DFT results

formula  space group  system  theory  remark  result
Hf₂S₃Se₃Sn  P3m1  Al replacing Sn, substitution level 1/4  HISS  doubtful  net spin moment of the cell 0.500 μB; largest spin moment on one atom 0.059 μB
GaMg₂MnN₄(0 1 0) surface  Pmn2₁  11.4 Å thin film  DFT-PBEsol  -  largest spin moment on one atom 1.554 μB
NTaW  P4/nmm  Sb replacing Ta, substitution level 1/8  PET-MAD-S 1.6 (machine-learned potential)  -  substitution energy 5.2 eV
RhBr3  C2/m  sheet, 4 layers  r2SCAN+D3(BJ)  -  mean electron mass 1.95 m_e
Ga₂MgPt₂Zn₂(112̄0) surface  R3̄m  6.5 Å thin film  BEEF-vdW  -  density of states within about 0.2 eV of the Fermi level 0.416 states/eV per atom
Hg₂S₃Zn(0 1 0) surface  Cmc2₁  3.5 Å thin film  WC  doubtful: it includes the strain energy of another functional's geometry  surface energy 0.2 J/m2
PdCo7Si2Ge2  Pm  neutral Si-on-Ge antisite (site 1 of 2), 24-atom cell  DFT (r2SCAN)  -  mean outward shift of the defect site's first shell of neighbours -0.032 Å; largest shift of a host atom 0.047 Å
AgAuSc  -  thin film exposing the (110) face, around 7 angstroms thick, outermost silver swapped out for cadmium  WC  -  work function 4.3 eV
AlAs₃Ga₂  P2₁  -  hybrid DFT (HSE06)  -  calculated widest gap near the Fermi level 1.857 eV; calculated gap between filled and empty levels 1.857 eV
nickel monosilicide (NiSi)  Pmmn  Sb replacing Si, substitution level 1/16  DFT-PBEsol  -  substitution energy 2.3 eV
MnFe2Co3  Cmmm  (010) surface, 12.0 Å film  PET-OMat-S (machine-learned potential)  -  surface energy 2.2 J/m2
As₄CaIn₂Sr₂  C2/m  -  DFT (r2SCAN)  -  mean electron mass 0.25 m_e
Ca2MgNi2  Immm  (100) surface, 10.3 Å film  DFT (r2SCAN)  -  work function 3.0 eV
TeTi₂(1 0 0) surface  I4/mmm  8.7 Å thin film  DFT (r2SCAN)  -  work function 3.6 eV
Cu₃Sn  P6₃/mmc  Ca replacing Sn, substitution level 1/6  DFT (r2SCAN)  doubtful  substitution energy 0.1 eV
Mo₈V₃(1 0 0) surface  C2/m  4.7 Å thin film  DFT (r2SCAN)  -  surface energy 3.2 J/m2